Simulation summary

BaAgF6 [C2/m], (010) slab, slab thickness = 11.5 Å; PBEsol; work function Φ 7.75 eV
Ta2W2Ru [I4/mmm], neutral ruthenium antisite on the tantalum site, supercell of 25 atoms; r2SCAN; D(E) averaged from about 0.4 eV below to about 0.4 eV above EF 0.616 states/eV per atom
Ba2CuGa3Ge4 [C222], indium on the gallium site (4-fold site), sublattice concentration 1/9; SevenNet-0 (machine-learned potential); substitution energy E_sub 0.21 eV
Ca2Fe2O4BrCl [Cm]; PBEsol; formation energy from the elements -1.95 eV atom⁻¹
Ag5ZnIn [P4/mmm], silicon on the indium site, sublattice concentration 1/4; BEEF-vdW (remark: doubtful: it includes the strain energy of another functional's geometry); substitution energy E_sub 1.00 eV
MgY2Sn9 [P4/mmm], neutral vacancy on the yttrium sublattice, vs. pure elements, 24 atoms/cell; HSE06 (remark: doubtful: it includes the strain energy of another functional's geometry); defect formation energy 2.24 eV
WRh3Al2 [P4/mmm]; PBEsol; elastic constant C33 357.6 GPa; elastic constant C44 162.2 GPa; Hill-averaged Poisson ratio 0.265; vL (polycrystal) 6.204 km/s; S-wave velocity of the polycrystalline material 3.511 km/s; Debye temperature from elastic wave velocities 487.8 K
CaLaCuSSe2 [Cmcm], scandium on the calcium site, sublattice concentration 1/6; HSE06; calculated largest gap near EF 1.560 eV; calculated HOMO-LUMO gap 0.000 eV
Sr2PrSbO6 [P21/c]; SevenNet-l3i5 (machine-learned potential); compression modulus 121 GPa
Sc2Pd2Pb [P4/mbm]; r2SCAN; D(E) averaged from about 0.4 eV below to about 0.4 eV above EF 0.517 states/eV per atom
ScAgF4 [P21/c], (010) slab, slab thickness = 10.3 Å; HSE06; calculated minimum direct band gap 4.377 eV
IrNi3Cu2 [P-3m1]; r2SCAN (remark: doubtful: it includes the strain energy of another functional's geometry); formation energy from the elements 0.05 eV atom⁻¹
BaPdAg2In4 [R-3m]; HSEsol; calculated band gap 0.00 eV
IrPtGe4 [I41/amd]; PBEsol; formation energy from the elements -0.33 eV atom⁻¹
ScTiMn4 [F-43m]; r2SCAN (remark: doubtful); D(E) averaged from about 0.4 eV below to about 0.4 eV above EF 0.818 states/eV per atom; spin polarisation near the Fermi level 25.55 %; maximum local spin moment 1.444 μ_B
Sn3GeO8 [Cm], neutral native oxygen interstitial, vs. pure elements, 36 atoms/cell; PBEsol+D3(BJ) (remark: doubtful: it includes the strain energy of another functional's geometry); defect formation energy 1.37 eV
FrTl2F7 [Cmmm], neutral hydrogen in an interstitial position, vs. pure elements, 30 atoms/cell; r2SCAN+D4; defect formation energy 2.21 eV
LaIrNi2 [R3m], (11-20) slab, slab thickness = 6.3 Å; LDA; D(E) averaged from about 0.2 eV below to about 0.2 eV above EF 1.013 states/eV per atom
BaScP [P4/nmm], neutral scandium antisite on the barium site, vs. pure elements, 24 atoms/cell; r2SCAN+rVV10 (remark: doubtful: it includes the strain energy of another functional's geometry); defect formation energy 1.46 eV
Ba2PtPdGa6 [R-3m], neutral vacancy on the platinum sublattice, supercell of 40 atoms; rev-vdW-DF2; D(E) averaged from about 0.4 eV below to about 0.4 eV above EF 0.369 states/eV per atom
TaCrAlC, (10-10) film, about 8 Å thick (on the ordered crystal's own axes), with Zr for the outermost Al; r2SCAN; D(E) averaged from about 0.2 eV below to about 0.2 eV above EF 0.577 states/eV per atom; spin polarisation near the Fermi level 18.89 %; maximum local spin moment 2.995 μ_B
Mg2CeNi9 [R-3m], cobalt on the nickel site (site 1 of 3), sublattice concentration 1/36; SOGGA; D(E) averaged from about 0.4 eV below to about 0.4 eV above EF 1.181 states/eV per atom; spin polarisation near the Fermi level -14.34 %; maximum local spin moment 1.097 μ_B
RuRh5Al6 [Immm], (001) slab, slab thickness = 12.6 Å; optB88-vdW; D(E) averaged from about 0.2 eV below to about 0.2 eV above EF 0.351 states/eV per atom
PtAu4 [I4/m], (101) surface, 10.3 Å film; BEEF-vdW (remark: doubtful: it includes the strain energy of another functional's geometry); surface energy γ 1.02 J/m²
LaGaAl3 [I4mm], neutral vacancy on the aluminum sublattice (4-fold site), vs. pure elements, 45 atoms/cell; r2SCAN; defect formation energy 0.82 eV
MgZnTe2 [I-42d], (110) slab, slab thickness = 11.1 Å; r2SCAN+rVV10; VBM depth below vacuum 5.74 eV
NaCl-type AmP, (110) slab, slab thickness = 8.0 Å; PBEsol+SOC; work function Φ 3.23 eV
Ag5Al6 [C2/m], (001) slab, slab thickness = 13.3 Å; r2SCAN; work function Φ 4.45 eV
ZrTe [P-6m2], titanium on the zirconium site, sublattice concentration 1/18; r2SCAN; D(E) averaged from about 0.4 eV below to about 0.4 eV above EF 0.245 states/eV per atom
La5Sb3Br [P63/mcm], neutral Sb vacancy, 36-atom cell; HSE06; D(E) averaged from about 0.4 eV below to about 0.4 eV above EF 0.658 states/eV per atom
Mg6ZnHgSe6Te2 [Cm]; optB86b-vdW+U; calculated band gap 1.40 eV
SrLaAgIn [F-43m], (110) slab, slab thickness = 11.0 Å; vdW-DF; calculated band gap 0.00 eV